Computed values

At the PBEsol level, Ba₃IrO₆ (C2/m, No. 12) (+1.2% equibiaxial strain in (010)) (remark: doubtful: two programs disagree under PBEsol) shows a total magnetic moment per atom of 0.30 μ_B/atom.
At the SCAN level, Ba₂CoSeO₆ (Fm3̄m, No. 225) shows a total magnetic moment per atom of 0.30 μ_B/atom.
According to TPSS, C10H24Cu2N4O8 (P-1) (at 4 GPa) (remark: not the ground state) has a total magnetic moment per atom of 0.00 μ_B/atom.
According to PBEsol, Ag₃CrF₇ (Cm, No. 8) (lattice fixed to that of Ag₃TiF₇) has a total magnetic moment per atom of 0.18 μ_B/atom.
According to LDA, MnZn12 (Im-3) has a total magnetic moment per atom of 0.17 μ_B/atom.
According to WC, MnTcF6 (Fm-3m) (spins alternating (111) planes) has a total magnetic moment per atom of 0.00 μ_B/atom.
At the PBE0-1/3 level, Cu₄FeSi₂S₇ (C2, No. 5) (remark: not the ground state) shows a total magnetic moment per atom of 0.29 μ_B/atom.
According to EV93, Cr2NiCu (P4/mmm) (on the lattice of Cr2PtCu) has a total magnetic moment per atom of 0.00 μ_B/atom.
At the r2SCAN level, ZrTiMn₂Cu₈Ga₄ (I4/mmm, No. 139) shows a total magnetic moment per atom of 0.53 μ_B/atom.
According to PBEsol, MgMnO₂ (P2₁/m, No. 11) has a total magnetic moment per atom of 0.00 μ_B/atom.
According to TASK, LuNi₂TaO₆ (R3, No. 146) has a total magnetic moment per atom of 0.00 μ_B/atom.
At the HSE06 level, BaCu₃O₄ (Cmmm, No. 65) (ε = +2.25% along [001], all other strain components zero) (remark: doubtful) shows a total magnetic moment per atom of 0.12 μ_B/atom.
At the MS-B86bl level, NbCoNiAl (F4̄3m, No. 216) (remark: doubtful) shows a total magnetic moment per atom of 0.36 μ_B/atom.
At the HSE12s level, Rh₃Ni₅ (I4̄m2, No. 119) (remark: doubtful: the cell isn't fully relaxed) shows a total magnetic moment per atom of 1.03 μ_B/atom.
According to HSE12s, CaYFe₂O₅ (P4/mmm, No. 123) has a total magnetic moment per atom of 1.00 μ_B/atom.
At the PBEsol+SOC level, MoPt₃Co₂ (P6̄m2, No. 187) shows a total magnetic moment per atom of 0.71 μ_B/atom.
At the LDA level, PuRu (Pm-3m) (+2.4% uniaxial strain along [110], other dimensions held) (remark: doubtful) shows a total magnetic moment per atom of 2.13 μ_B/atom.
According to TM, FeIr8 (I4/mmm) has a total magnetic moment per atom of 0.19 μ_B/atom.
At the PBEsol level, MgLa₃Ce₃Sn (P4̄m2, No. 115) (+3% (110) biaxial strain, out-of-plane dimension fixed) shows a total magnetic moment per atom of 0.39 μ_B/atom.
According to r2SCAN, VCu₈ (I4/mmm, No. 139) (ε = +4.5% along [001], all other strain components zero) (remark: not the ground state) has a total magnetic moment per atom of 0.32 μ_B/atom.
At the r2SCAN level, Co₂PtPd (P4/mmm, No. 123) (spin-polarized, FM) shows a total magnetic moment per atom of 1.20 μ_B/atom.
At the TM level, L12 PtNi₃ (Pm3̄m, No. 221) (+2% equibiaxial strain in (111)) shows a total magnetic moment per atom of 0.65 μ_B/atom. Experiment gives unstrained PtNi3 (Cu3Au type (L1_2), ordered, Pm-3m) a saturation moment per atom of 0.38 μB (annealed, ordered; extrapolated to 0 K).
At the LDA level, Ti3Pd2PtIn3 (P-62m) shows a total magnetic moment per atom of 0.00 μ_B/atom.
According to r2SCAN, MnPtNi₂ (P4/mmm, No. 123) (under 2.5 GPa) has a total magnetic moment per atom of 1.36 μ_B/atom.
At the PBEsol level, FeIrPdGa (F4̄3m, No. 216) (remark: doubtful) shows a total magnetic moment per atom of 0.86 μ_B/atom.
According to PBEsol, ZrMn₂Zn₃ (P4/mmm, No. 123) (-3% (001) biaxial strain, out-of-plane dimension fixed) has a total magnetic moment per atom of 0.00 μ_B/atom.
According to r2SCAN, Ca3NbFe2S9 (P-3m1) (on the lattice of Sr3NbFe2S9) has a total magnetic moment per atom of 0.56 μ_B/atom.
At the OFR2 level, Au₂Co₂TeO₆ (C2/m, No. 12) (+4.5% (010) biaxial strain, out-of-plane dimension fixed) shows a total magnetic moment per atom of 0.55 μ_B/atom.
At the LDA level, FeRuPt₄Ni₄ (P4mm, No. 99) (+1.5% equibiaxial strain in (110)) shows a total magnetic moment per atom of 0.57 μ_B/atom.
According to optB88-vdW, Y₃TiCo₈ (R3m, No. 160) has a total magnetic moment per atom of 0.00 μ_B/atom.
According to PBEsol, MnFe₄Pt₃ (Pm, No. 6) (+2% (001) biaxial strain, out-of-plane dimension fixed) has a total magnetic moment per atom of 0.00 μ_B/atom.
According to HSE06, MnAu₅ (Amm2, No. 38) has a total magnetic moment per atom of 0.00 μ_B/atom.